1. perovskite CaHfO3, (110) film at 0% biaxial strain, space group P-1, pseudocubic axes a ≤ b, single domain at 0 K and fixed strain: GGA-PBEsol (remark: not checked against measurements) out-of-plane differential permittivity averaged over fields from −1 to +1 MV/cm 36.9, induced OOP polarization at a bias field of 1 MV/cm 3.18 μC/cm², out-of-plane Wst at 1 MV/cm 1.58 J/cm³
2. rutile TiO2 with 2 Al for Ti and 1 O vacancy in 16 formula units, lowest arrangement found, (110) film strained 50% of the way to the lattice of IrO2, space group Cm, the ideal rutile cell's axes a ≤ b, single domain at 0 K and fixed strain: DFT-LDA (remark: the same calculation in r2SCAN+rVV10 missed its lab check; the rutile cell can't hold a distortion that may lower it; for one orientation of the dopants; the cell is polar, so this may be a frozen ferroelectric's response; undoped rutile TiO2 comes out much too soft) out-of-plane differential permittivity averaged over fields from −1 to +1 MV/cm 65.9, induced out-of-plane polarisation at a field of 1 MV/cm, in the stiffer sense 5.63 μC/cm², ESD (1 MV/cm, field normal to film, stiffer sense) 2.79 J/cm³
3. perovskite cell of 8 SrTiO₃ units with 4 of its strontium atoms replaced by calcium, one quasi-random cell, (110) film at +2% biaxial strain, space group P1, pseudocubic axes a ≤ b, single domain at 0 K and fixed strain: r²SCAN+rVV10 with PBEsol's Born charges and ε∞ (remark: this method missed its lab check; the perovskite cell's tilts and polarity may come from its cation order; for one orientation of the dopants; the cell is polar, so this may be a frozen ferroelectric's response; omits the quantum motion that keeps real SrTiO3 non-polar) out-of-plane differential permittivity averaged over fields from −1 to +1 MV/cm 106, induced out-of-plane polarisation at a field of 1 MV/cm, in the stiffer sense 7.19 μC/cm², ESD (1 MV/cm, field normal to film, stiffer sense) 3.48 J/cm³
4. a (101) superlattice of rutile TiO2 and SiO2, 2 and 2 cation planes in turn, stress-free, space group P21/c, the ideal rutile cell's axes, single domain at 0 K and fixed strain: r²SCAN+rVV10 with PBEsol's Born charges and ε∞ (remark: this method missed its lab check; undoped rutile TiO2 comes out much too soft) k value normal to the layers between fields of ±1 MV/cm 23.9, electric-field-induced polarisation along the stacking direction at 1 MV/cm 2.03 μC/cm², energy-storage density W at E = 1 MV/cm (E ⊥ layers) 1.01 J/cm³
5. a (001) superlattice of rock-salt SrO and BaO, 2 and 1 cation planes in turn, stress-free, space group I4/mmm, pseudocubic axes a ≤ b, single domain at 0 K and fixed strain: DFT-LDA (remark: not checked against measurements) k value normal to the layers between fields of ±1 MV/cm 60.0, electric-field-induced polarisation along the stacking direction at 1 MV/cm 5.22 μC/cm², energy-storage density W at E = 1 MV/cm (E ⊥ layers) 2.31 J/cm³
6. periodic stack of TiO₂ and SnO₂ (001) layers sharing one rutile lattice, 3 and 1 cation planes in turn, stress-free, space group Imma, the ideal rutile cell's axes a ≤ b, single domain at 0 K and fixed strain: r²SCAN+rVV10 with PBEsol's Born charges and ε∞ (remark: this method missed its lab check; undoped rutile TiO2 comes out much too soft) k value normal to the layers between fields of ±1 MV/cm 146, electric-field-induced polarisation along the stacking direction at 1 MV/cm 12.87 μC/cm², energy-storage density W at E = 1 MV/cm (E ⊥ layers) 6.00 J/cm³
7. perovskite-type SrTiO₃ with 2 Sc on the Ti sublattice and 1 vacancy on the O sublattice per 8 formula units, lowest arrangement found, stress-free, space group P1, pseudocubic axes a ≤ b ≤ c, single domain at 0 K and fixed strain: r²SCAN+rVV10 with PBEsol's Born charges and ε∞ (remark: this method missed its lab check; seems to include a switch that may be irreversible; the cell is polar, so this may be a frozen ferroelectric's response; omits the quantum motion that keeps real SrTiO3 non-polar) large-signal permittivity along b over ±1 MV/cm 153, electric-field-induced polarisation at 1 MV/cm along the stiffer of +b and −b 7.58 μC/cm², energy-storage density W at E = 1 MV/cm (E ∥ b, stiffer polarity) 3.06 J/cm³, ΔPb from 0 to 1 MV/cm (E ∥ b, softer sense) 19.32 μC/cm², stored energy density at 1 MV/cm along the b axis for the softer field polarity 3.05 J/cm³
8. perovskite CaTiO3 with 1 Al for Ti and 1 Ta for Ti in 8 formula units, lowest arrangement found, stress-free, space group P-1, pseudocubic axes a ≤ b ≤ c, single domain at 0 K and fixed strain: r²SCAN+rVV10 with PBEsol's Born charges and ε∞ (remark: this method missed its lab check; r2SCAN+rVV10 overestimates undoped CaTiO3's permittivity) effective dielectric constant along the c axis over a ±1 MV/cm field range 118, ΔPc at 1 MV/cm 10.40 μC/cm², volumetric capacitive energy density at 1 MV cm⁻¹ along c 4.35 J/cm³
9. rutile TiO2 with 1 Be for Ti and 2 F for O in 8 formula units, lowest arrangement found, stress-free, space group Cm, the ideal rutile cell's axes a ≤ b, single domain at 0 K and fixed strain: r²SCAN+rVV10 with PBEsol's Born charges and ε∞ (remark: this method missed its lab check; the cell is polar, so this may be a frozen ferroelectric's response; undoped rutile TiO2 comes out much too soft) effective dielectric constant along the c axis over a ±1 MV/cm field range 87.8, ΔPc at 1 MV/cm 7.69 μC/cm², volumetric capacitive energy density at 1 MV cm⁻¹ along c 3.81 J/cm³
10. anatase TiO2 with 1 Sn for Ti in 8 formula units, (101) film at 0% biaxial strain, space group P-42m, the ideal anatase cell's axes, single domain at 0 K and fixed strain: r²SCAN+rVV10 with PBEsol's Born charges and ε∞ (remark: this method missed its lab check) out-of-plane differential permittivity averaged over fields from −1 to +1 MV/cm 50.6, induced out-of-plane polarisation at a field of 1 MV/cm, in the stiffer sense 4.33 μC/cm², ESD (1 MV/cm, field normal to film, stiffer sense) 2.14 J/cm³
11. rutile-phase TiO₂ doped substitutionally with 1 Mg in place of Ti and interstitially with 2 H per 16 formula units, lowest arrangement found, stress-free, space group P-1, the ideal rutile cell's axes a ≤ b, single domain at 0 K and fixed strain: DFT-LDA (remark: the same calculation in r2SCAN+rVV10 missed its lab check; the rutile cell can't hold a distortion that may lower it; functionals disagree on whether it's polar; undoped rutile TiO2 comes out much too soft) effective dielectric constant along the c axis over a ±1 MV/cm field range 183, ΔPc at 1 MV/cm 16.12 μC/cm², volumetric capacitive energy density at 1 MV cm⁻¹ along c 7.52 J/cm³
12. a (001) superlattice of rutile TiO2 and HfO2, 1 and 3 cation planes in turn, stress-free, space group Cmmm, the ideal rutile cell's axes a ≤ b, single domain at 0 K and fixed strain: DFT-LDA (remark: the same calculation in r2SCAN+rVV10 missed its lab check; undoped rutile TiO2 comes out much too soft) k value normal to the layers between fields of ±1 MV/cm 52.4, electric-field-induced polarisation along the stacking direction at 1 MV/cm 4.55 μC/cm², energy-storage density W at E = 1 MV/cm (E ⊥ layers) 2.26 J/cm³
13. RP-type layered perovskite Sr₄Ti₃O₁₀, stress-free, space group Cmce, the ideal Ruddlesden-Popper cell's axes a ≤ b, single domain at 0 K and fixed strain: DFT-LDA (remark: the same calculation in r2SCAN+rVV10 missed its lab check; the soft mode is very sensitive to the pseudopotentials) large-signal permittivity along b over ±1 MV/cm 135, ΔPb from 0 to 1 MV/cm (E ∥ b) 11.89 μC/cm², Wst (1 MV/cm, E ∥ b) 5.03 J/cm³
14. rutile-phase TiO₂ doped substitutionally with 1 N in place of O and interstitially with 1 H per 8 formula units, lowest arrangement found, stress-free, space group Cm, the ideal rutile cell's axes a ≤ b, single domain at 0 K and fixed strain: DFT-LDA (remark: the same calculation in r2SCAN+rVV10 missed its lab check; undoped rutile TiO2 comes out much too soft) effective dielectric constant along the c axis over a ±1 MV/cm field range 226, ΔPc at 1 MV/cm 19.90 μC/cm², volumetric capacitive energy density at 1 MV cm⁻¹ along c 9.56 J/cm³
15. 8-formula-unit anatase TiO₂ supercell with 1 Hf substituted for Ti, stress-free, space group P-42m, the ideal anatase cell's axes a ≤ b, single domain at 0 K and fixed strain: DFT-LDA (remark: the same calculation in r2SCAN+rVV10 missed its lab check) large-signal permittivity along b over ±1 MV/cm 59.1, ΔPb from 0 to 1 MV/cm (E ∥ b) 5.15 μC/cm², Wst (1 MV/cm, E ∥ b) 2.53 J/cm³
16. Ruddlesden-Popper Ba2ZrO4, stress-free, space group P42/ncm, the ideal Ruddlesden-Popper cell's axes a ≤ b, single domain at 0 K and fixed strain: GGA-PBEsol (remark: not checked against measurements; functionals give different space groups) large-signal permittivity along b over ±1 MV/cm 50.7, ΔPb from 0 to 1 MV/cm (E ∥ b) 4.40 μC/cm², Wst (1 MV/cm, E ∥ b) 2.23 J/cm³
17. (In, Ta) co-doped anatase TiO₂ (4 In_Ti + 4 Ta_Ti in 8 f.u.), lowest arrangement found, stress-free, space group P2/c, the ideal anatase cell's axes a ≤ b, single domain at 0 K and fixed strain: GGA-PBEsol (remark: the same calculation in r2SCAN+rVV10 missed its lab check) large-signal permittivity along b over ±1 MV/cm 12.7, ΔPb from 0 to 1 MV/cm (E ∥ b) 1.03 μC/cm², Wst (1 MV/cm, E ∥ b) 0.52 J/cm³
18. (La, Na) co-doped Ruddlesden-Popper Sr₂TiO₄ (1 La and 1 Na on Sr sites per 4 formula units), lowest arrangement found, stress-free, space group Cm, the ideal Ruddlesden-Popper cell's axes a ≤ b, single domain at 0 K and fixed strain: DFT-LDA (remark: the same calculation in r2SCAN+rVV10 missed its lab check; seems to include a switch that may be irreversible; the cell is polar, so this may be a frozen ferroelectric's response) εr along a between E = −1 and +1 MV/cm 99.4, field-induced polarization along a at 1 MV/cm 8.72 μC/cm², a-axis stored energy density U at 1 MV/cm 2.37 J/cm³
19. germanium-alloyed rutile TiO₂ containing 1 Ge in place of Ti per 8 formula units, (110) film clamped to the lattice of MoO2, space group Cm, the ideal rutile cell's axes a ≤ b, single domain at 0 K and fixed strain: GGA-PBEsol (remark: the same calculation in r2SCAN+rVV10 missed its lab check; for one orientation of the dopants; the cell is polar, so this may be a frozen ferroelectric's response; undoped rutile TiO2 comes out much too soft) out-of-plane differential permittivity averaged over fields from −1 to +1 MV/cm 70.0, induced OOP polarization at a bias field of 1 MV/cm 6.11 μC/cm², out-of-plane Wst at 1 MV/cm 3.02 J/cm³
20. perovskite SrTiO3 with 4 Ba for Sr in 8 formula units, one quasi-random cell, (001) film clamped to the lattice of SrVO3, space group P42mc, pseudocubic axes a ≤ b, single domain at 0 K and fixed strain: DFT-LDA (remark: the same calculation in r2SCAN+rVV10 missed its lab check; for one orientation of the dopants; the cell is polar, so this may be a frozen ferroelectric's response; omits the quantum motion that keeps real SrTiO3 non-polar) out-of-plane differential permittivity averaged over fields from −1 to +1 MV/cm 25.2, induced out-of-plane polarisation at a field of 1 MV/cm, in the stiffer sense 2.05 μC/cm², ESD (1 MV/cm, field normal to film, stiffer sense) 1.02 J/cm³
21. rutile TiO2 with 2 Gd for Ti and 1 O vacancy in 16 formula units, lowest arrangement found, stress-free, space group P1, the ideal rutile cell's axes a ≤ b, single domain at 0 K and fixed strain: r²SCAN+rVV10 with PBEsol's Born charges and ε∞ (remark: this method missed its lab check; the rutile cell is partly reconstructed; the rutile cell can't hold a distortion that may lower it; the field probably drives it into or near another form; the cell is polar, so this may be a frozen ferroelectric's response; undoped rutile TiO2 comes out much too soft) effective dielectric constant along the c axis over a ±1 MV/cm field range 201, electric polarisation induced by a 1 MV/cm field in the less polarisable sense of the c axis 8.56 μC/cm², stored energy per unit volume at 1 MV/cm applied along c in the stiffer sense 4.12 J/cm³, field-induced polarization at 1 MV/cm along c (softer field polarity) 26.90 μC/cm², dielectric energy storage density at 1 MV/cm along the more polarizable of the +c and −c directions 15.28 J/cm³
22. anatase TiO2 with 2 La for Ti and 2 interstitial H in 8 formula units, lowest arrangement found, stress-free, space group P-1, the ideal anatase cell's axes a ≤ b, single domain at 0 K and fixed strain: DFT-LDA (remark: the same calculation in r2SCAN+rVV10 missed its lab check; the anatase cell is partly reconstructed) large-signal permittivity along b over ±1 MV/cm 25.4, ΔPb from 0 to 1 MV/cm (E ∥ b) 2.16 μC/cm², Wst (1 MV/cm, E ∥ b) 1.08 J/cm³
23. perovskite CaTiO₃:Sc,F (1 Sc_Ti + 1 F_O per 8 f.u.), lowest arrangement found, stress-free, space group P1, pseudocubic axes a ≤ b ≤ c, single domain at 0 K and fixed strain: r²SCAN+rVV10 with PBEsol's Born charges and ε∞ (remark: this method missed its lab check; functionals disagree on how polar it is; seems to include a switch that may be irreversible; the cell is polar, so this may be a frozen ferroelectric's response; r2SCAN+rVV10 overestimates undoped CaTiO3's permittivity) large-signal permittivity along b over ±1 MV/cm 159, electric-field-induced polarisation at 1 MV/cm along the stiffer of +b and −b 10.36 μC/cm², energy-storage density W at E = 1 MV/cm (E ∥ b, stiffer polarity) 4.13 J/cm³, ΔPb from 0 to 1 MV/cm (E ∥ b, softer sense) 17.61 μC/cm², stored energy density at 1 MV/cm along the b axis for the softer field polarity 5.39 J/cm³
24. RP-type layered perovskite Sr₂TiO₄, (001) film clamped to the lattice of LaNiO3, space group I4/mmm, the ideal Ruddlesden-Popper cell's axes a ≤ b, single domain at 0 K and fixed strain: DFT-LDA (remark: the same calculation in r2SCAN+rVV10 missed its lab check) out-of-plane differential permittivity averaged over fields from −1 to +1 MV/cm 21.5, induced OOP polarization at a bias field of 1 MV/cm 1.82 μC/cm², out-of-plane Wst at 1 MV/cm 0.91 J/cm³